Crystal, Functional, Remark, Activation enthalpy at 298 K (one step) [kJ/mol], Activation entropy at 298 K and 1 bar (one step) [J/(mol K)]
gas-phase reaction SnH3(OEt) → SnH2 + EtOH, PBE0-D3(BJ), not checked against measurements, 183.9, 2